r2SCAN run on GaCu2Ba (No. 166) finished: density = 6.18 g/cm³, energy above competing phases = 4 meV/atom, cohesive energy = 3.42 eV/atom, states at Fermi level = 0.45 per eV per atom
r2SCAN run on Fe10ScSi2 (No. 12) finished: density = 6.75 g/cm³, energy above competing phases = 33 meV/atom, cohesive energy = 4.81 eV/atom, states at Fermi level = 0.62 per eV per atom
r2SCAN run on scheelite-type rubidium perrhenate finished: density = 4.95 g/cm³, energy above competing phases = -184 meV/atom, cohesive energy = 5.33 eV/atom; vs experiment: density 4.99 g/cm³ (H0_4)
r2SCAN+rVV10 run on Y3CBi (Cmmm) finished: density = 6.74 g/cm³, energy above competing phases = -12 meV/atom, cohesive energy = 5.39 eV/atom, states at Fermi level = 0.49 per eV per atom
r2SCAN run on TaMnCu6Se8 (No. 216) finished: density = 5.78 g/cm³, energy above competing phases = 18 meV/atom, cohesive energy = 3.90 eV/atom
vdW-DF3-opt2 run on Ge2Te3 (No. 162) finished: density = 5.99 g/cm³, energy above competing phases = 53 meV/atom, states at Fermi level = 0.43 per eV per atom
r2SCAN run on KNa2GaS3 (P21/c) finished: density = 2.44 g/cm³, energy above competing phases = 0 meV/atom, cohesive energy = 3.37 eV/atom
r2SCAN run on Fe5SiB2 (I4/mcm) finished: density = 6.94 g/cm³, energy above competing phases = -3 meV/atom, cohesive energy = 5.31 eV/atom, states at Fermi level = 0.52 per eV per atom
r2SCAN run on MgAg3Sn (P21/m) finished: density = 8.23 g/cm³, energy above competing phases = 25 meV/atom, cohesive energy = 2.79 eV/atom, states at Fermi level = 0.27 per eV per atom
revTPSS run on Ga5Zr3 (No. 63) finished: density = 7.42 g/cm³, states at Fermi level = 0.36 per eV per atom
r2SCAN+U run on Mg4Fe3GaO16B4 (No. 6) finished: density = 3.92 g/cm³, energy above competing phases = 8 meV/atom
r2SCAN+rVV10 run on CuTi2Sb3 (No. 115) finished: density = 7.44 g/cm³, energy above competing phases = 69 meV/atom, cohesive energy = 4.07 eV/atom, states at Fermi level = 0.60 per eV per atom
r2SCAN run on Tl3VS4 (thallium vanadium sulfide) (No. 217) finished: density = 6.02 g/cm³, energy above competing phases = -90 meV/atom, cohesive energy = 3.58 eV/atom; vs experiment: density 6.24 g/cm³ (cubic)
r2SCAN run on zinc-blende aluminum antimonide finished: density = 4.19 g/cm³, energy above competing phases = -270 meV/atom, cohesive energy = 3.34 eV/atom; vs experiment: density 4218 kg/m³ (298 K), cohesive energy 160 kcal/mol, or 3.47 eV per atom (ZnS type, atomization enthalpy at 298 K, thermochemical cycle)
r2SCAN run on SnIn6 (No. 148) finished: density = 7.12 g/cm³, cohesive energy = 2.50 eV/atom, states at Fermi level = 0.43 per eV per atom
r2SCAN run on Be2Ge2As3P (C2) finished: density = 4.54 g/cm³, energy above competing phases = 3 meV/atom, cohesive energy = 3.68 eV/atom
r2SCAN run on ScAgCs2Cl6 (No. 225) finished: density = 3.65 g/cm³, energy above competing phases = -17 meV/atom, cohesive energy = 3.69 eV/atom
r2SCAN+U run on RaCuAsO4F (No. 19) finished: density = 6.44 g/cm³, energy above competing phases = -22 meV/atom
r2SCAN run on Mg4ZnSe5 (R3m) finished: density = 3.62 g/cm³, energy above competing phases = 14 meV/atom, cohesive energy = 3.43 eV/atom
r2SCAN run on spinel zinc gallate finished: density = 6.15 g/cm³, energy above competing phases = -56 meV/atom, cohesive energy = 4.62 eV/atom; vs experiment: density 6.17 g/cm³ (spinel, single crystal)
r2SCAN+rVV10 run on Zr4InSe8 (No. 166) finished: density = 5.15 g/cm³, energy above competing phases = 21 meV/atom, cohesive energy = 5.13 eV/atom, states at Fermi level = 0.32 per eV per atom
r2SCAN run on NaSrZrSbO6 (F-43m) finished: density = 5.31 g/cm³, energy above competing phases = 7 meV/atom, cohesive energy = 5.50 eV/atom
r2SCAN run on Ru3Nb2Ca (No. 123) finished: density = 8.49 g/cm³, energy above competing phases = 9 meV/atom, cohesive energy = 5.88 eV/atom, states at Fermi level = 0.32 per eV per atom
r2SCAN run on MnP-type zirconium monotelluride finished: density = 7.33 g/cm³, energy above competing phases = 25 meV/atom, cohesive energy = 4.99 eV/atom, states at Fermi level = 0.37 per eV per atom
r2SCAN run on Al4CO4 (aluminum tetraoxycarbide) (No. 36) finished: density = 2.74 g/cm³, energy above competing phases = -2 meV/atom, cohesive energy = 6.21 eV/atom
r2SCAN run on Mg2BaP2 (No. 164) finished: density = 3.28 g/cm³, energy above competing phases = -116 meV/atom, cohesive energy = 3.58 eV/atom
r2SCAN run on Be2Ni7Dy3 (No. 166) finished: density = 9.42 g/cm³, energy above competing phases = -5 meV/atom, states at Fermi level = 0.41 per eV per atom
r2SCAN+rVV10 run on HfSeS (No. 156) finished: density = 6.74 g/cm³, energy above competing phases = 2 meV/atom, cohesive energy = 5.83 eV/atom
r2SCAN+rVV10 run on Zr2Ca3O7 (No. 63) finished: density = 4.24 g/cm³, energy above competing phases = 66 meV/atom, cohesive energy = 6.74 eV/atom
r2SCAN run on CoBe3 (I4/mmm) finished: density = 4.29 g/cm³, energy above competing phases = -44 meV/atom, cohesive energy = 4.25 eV/atom, states at Fermi level = 0.09 per eV per atom
r2SCAN run on V12O29 (C2/m) finished: density = 3.59 g/cm³, energy above competing phases = 28 meV/atom, cohesive energy = 5.85 eV/atom, states at Fermi level = 0.12 per eV per atom
r2SCAN run on ZrCu2Te3 (No. 12) finished: density = 6.54 g/cm³, energy above competing phases = -38 meV/atom, cohesive energy = 3.99 eV/atom